Calculated properties

* Li₄GaBSb₂ [R-3m, rhombohedral], 1 + 1 superlattice: LDA density of states within about 0.4 eV of the Fermi level 0.194 states/eV per atom
* MnFe3Ni3Co [Pmm2], 2 + 2 superlattice: LDA density of states within about 0.4 eV of the Fermi level 1.389 states/eV per atom, spin polarisation near the Fermi level -19.49 %, largest spin moment on one atom 2.672 μB
* Pd-Pt-Bi-Sn compound PdPtBiSn [P-6m2, hexagonal], 4 + 4 superlattice: PBE (remark: doubtful: the k-mesh, or the interpolation on it, may be too coarse) density of states within about 0.4 eV of the Fermi level 0.474 states/eV per atom
* ZrSnSi₄C₂Ge₄ [Pmm2, orthorhombic], 1 + 1 superlattice: PBEsol (remark: doubtful) density of states within about 0.4 eV of the Fermi level 0.329 states/eV per atom
* Ta₂PSbS₂ [Cm, monoclinic]: PBEsol (remark: doubtful: the average over energy may be far from the value at the Fermi level itself, and can even change the other way) density of states within about 0.4 eV of the Fermi level 0.366 states/eV per atom
* hafnium tantalum niobium carbide HfTaNb₂C₄ [P-6m2, hexagonal], 2 + 2 superlattice: PBE density of states within about 0.4 eV of the Fermi level 0.342 states/eV per atom
* ordered NiSe₀.₅S₀.₅ [P-3m1, trigonal], 4 + 4 superlattice: PBE density of states within about 0.4 eV of the Fermi level 0.757 states/eV per atom
* In-Sn compound InSn [P3m1, trigonal], 2 + 2 superlattice: r2SCAN density of states within about 0.4 eV of the Fermi level 0.479 states/eV per atom
* Mg₂AuAgZnCd [P-6m2, hexagonal], 1 + 1 superlattice: PBEsol density of states within about 0.4 eV of the Fermi level 0.275 states/eV per atom
* Zr2SSeTe2 [P3m1]: LDA density of states within about 0.4 eV of the Fermi level 0.278 states/eV per atom
* TiVGe₂Si₂ [F222, orthorhombic], 1 + 1 superlattice: PBE density of states within about 0.4 eV of the Fermi level 0.408 states/eV per atom
* CeYCu2Zn2P4 [Pc], 2 + 2 superlattice: PBE density of states within about 0.4 eV of the Fermi level 0.494 states/eV per atom, spin polarisation near the Fermi level 72.28 %, largest spin moment on one atom 0.763 μB
* Ru-Ni compound Ru₂Ni [P-3m1, trigonal]: revPBE density of states within about 0.4 eV of the Fermi level 1.311 states/eV per atom
* ordered ReS₀.₅Se₁.₂₅Te₀.₂₅ [P3m1, trigonal]: MS2 density of states within about 0.4 eV of the Fermi level 0.694 states/eV per atom
* Zr4S4SeTe3 [Cm]: PBE+SOC density of states within about 0.4 eV of the Fermi level 0.210 states/eV per atom
* WSiC₂ [I-42d, tetragonal]: r2SCAN+SOC density of states within about 0.4 eV of the Fermi level 0.533 states/eV per atom
* niobium molybdenum selenide NbMoSe₄ [Cm, monoclinic]: r2SCAN+D3(BJ) (remark: doubtful) density of states within about 0.4 eV of the Fermi level 0.453 states/eV per atom
* ordered Ta₀.₅Nb₀.₅N [Pmma, orthorhombic]: PBEsol density of states within about 0.4 eV of the Fermi level 0.190 states/eV per atom
* Pt₃Pb₂TeS [R3m, rhombohedral]: RPBE density of states within about 0.4 eV of the Fermi level 0.296 states/eV per atom
* Ta2VN3 [P-6]: PBE (remark: doubtful) density of states within about 0.4 eV of the Fermi level 0.205 states/eV per atom
* 2H-gold: r2SCAN (remark: doubtful) density of states within about 0.4 eV of the Fermi level 0.285 states/eV per atom
* HfZrTi2Si2Ge2 [Pm], 1 + 1 superlattice: PBEsol density of states within about 0.4 eV of the Fermi level 0.369 states/eV per atom
* Be₂YNbSiGe [P3m1, trigonal], 1 + 1 superlattice: PBE density of states within about 0.4 eV of the Fermi level 0.247 states/eV per atom
* Nb₄CNO₂ [R-3m, rhombohedral], 1 + 1 superlattice: WC density of states within about 0.4 eV of the Fermi level 0.440 states/eV per atom